Ti2MnGa (P4/mmm) by r²SCAN -> Fermi-level density of states 0.29 per eV per atom